Calculated properties

At the MS2 level, a (11-20) slab of rhombohedral ordered SnS0.5Se0.5 [R-3m, No. 166] (4.1 Å thin film) shows an EA of 3.64 eV.
At the PBE+D3(BJ) level, a neutral P vacancy (site 3 of 3) in Ga3AlP3As [R3m] (32-atom cell, from the pure elements) (remark: doubtful: it includes the strain energy of another functional's geometry) shows a ΔE_f of 3.34 eV.
According to DFT-r2SCAN, the (001) surface of ZrTiO4 [P2/c] (10.2 Å film) has a specific surface energy of 1.17 J m-2.
According to DFT-PBEsol, Zn on the Al site in A15 V3Al (1 in every 8 substituted) (remark: doubtful) has an average DOS within approximately ±0.4 eV of the Fermi level of 1.476 states/eV per atom and a total magnetic moment per cell of 0.035 μB.
At the DFT (LDA) level, monoclinic Bi2SeS2 [Pm, No. 6] shows a conduction-band effective mass of 0.16 m_e.
According to DFT-r2SCAN, tetragonal AlInGa2Sb4 [P-42m, No. 111] has a mean atomic volume of 30.5 Å³/atom.
At the DFT (LDA) level, orthorhombic Ti2TaNiPd2Ge3 [Amm2, No. 38] (remark: doubtful: it includes the strain energy of another functional's geometry) shows a mixing enthalpy with respect to Amm2 Ti2TaPd3Ge3 and Amm2 Ti2TaNi3Ge3 of 2.2 meV atom⁻¹.
At the DFT (LDA) level, Si on the Ga site (site 1 of 2) in defect chalcopyrite mercury gallium sulfide (25% Si doping, +1% biaxial strain in the (001) plane) shows a computed maximum gap around the Fermi energy of 1.533 eV and a computed HOMO-LUMO energy gap ΔE_HL of 0.000 eV. In experiments on undoped HgGa2S4 (I-4), the band gap is 2.84 eV (300 K, same data interpreted as direct gap, unpolarized, optical measurements).